We ran PET-OMAD-S+D3(BJ) (machine-learned potential) on trigonal GaSeTeTl (P3m1, trigonal) and found that its formation energy is -0.2 eV per atom.

When TiWN2 (P-6m2) is calculated with PW91 (remark: doubtful: it includes the strain energy of another functional's geometry), the formation energy is -1.1 eV per atom.

We ran GGA-PBE on trigonal Co2NiSn6 (P-3m1, trigonal) and found that its formation energy is -0.1 eV per atom.

When trigonal C3HfNbTa (P-3m1, trigonal) (P-3m1 configuration, 0% heteroatomic pairs) is calculated with PW91 (remark: doubtful: it includes the strain energy of another functional's geometry), the formation energy is -0.8 eV per atom.

We ran MACE-MPA-0 (machine-learned potential) on orthorhombic Ge6Ti2W (C222, orthorhombic) and found that its formation energy is -0.3 eV per atom.

We ran PBE+D3(BJ) on orthorhombic Ba2Cl3Cs2I3 (Pmmm, orthorhombic) (remark: doubtful: it includes the strain energy of another functional's geometry) and found that its formation energy is -2.1 eV per atom.

When monoclinic Mn9O16Zn3 (C2, monoclinic) is calculated with PBE+U, the formation energy is -2.0 eV per atom.

When rhombohedral Li2NbSe6Ta (R3, rhombohedral) is calculated with PW91, the formation energy is -0.8 eV per atom.

When cubic CuLuOsY (F-43m, cubic) is calculated with GGA-PBE, the formation energy is -0.3 eV per atom.

When orthorhombic Ge4Pt (Ccce, orthorhombic) is calculated with rev-vdW-DF2, the formation energy is -0.1 eV per atom.

We ran BLYP on WMoP3Bi (Cm) and found that its formation energy is 0.1 eV per atom.

We ran WC on cubic MgMn2Se4 (Fd-3m, cubic) (ferromagnetic) (remark: doubtful: it includes the strain energy of another functional's geometry) and found that its formation energy is -0.5 eV per atom.

When InGaSb2 (P3m1) is calculated with LAK, the formation energy is -0.3 eV per atom.

We ran DFT-LDA on Y3Sc2In3N8 (Cm) (remark: doubtful: it includes the strain energy of another functional's geometry) and found that its formation energy is -1.3 eV per atom.

We ran rVV10 on trigonal SeSnTe (P3m1, trigonal) (remark: doubtful: it includes the strain energy of another functional's geometry) and found that its formation energy is -0.1 eV per atom.

When tetragonal CdF9Ni2Rb3 (P4/mmm, tetragonal) is calculated with PBE+U, the formation energy is -2.6 eV per atom.

When hexagonal OSn (P6_3mc, hexagonal) is calculated with r2SCAN+rVV10, the formation energy is -0.9 eV per atom. Measurements on OSn (P4/nmm) find a formation enthalpy of -286.2 kJ/mol, or -1.483 eV/atom (298 K).

We ran r²SCAN on NaKHgTe2 (P-4m2) (remark: doubtful: it includes the strain energy of another functional's geometry) and found that its formation energy is -0.6 eV per atom.

When tetragonal As2Li5MoN (P4/mmm, tetragonal) is calculated with r²SCAN, the formation energy is -0.5 eV per atom.

We ran PET-OMat-S (machine-learned potential) on trigonal B3PSb2 (P3m1, trigonal) and found that its formation energy is 0.3 eV per atom.

We ran AM05 on orthorhombic HLiS (Pmc2_1, orthorhombic) and found that its formation energy is -0.8 eV per atom. As measured, HLiS (phase not stated) has a formation enthalpy of -254.4 kJ/mol.

When TaNbO5 (P21/m) is calculated with MACE-MPA-0 (machine-learned potential), the formation energy is -2.9 eV per atom.

When tetragonal As2KMnRu (I-4m2, tetragonal) is calculated with PET-OMat-S (machine-learned potential), the formation energy is -0.4 eV per atom.

When monoclinic Al3Co2CuRu2 (P2/m, monoclinic) is calculated with r²SCAN (remark: doubtful: it includes the strain energy of another functional's geometry), the formation energy is -0.3 eV per atom.